Simulation summary

Q: What does RPBE give for O diffusion along the Σ5 (210)[001] symmetric tilt grain boundary in bcc Mo (remark: the same calculation in r2SCAN missed its lab check)?
A: The segregation energy referenced to the solute's lowest-energy site in bulk Mo (negative values favor segregation) is -2.52 eV.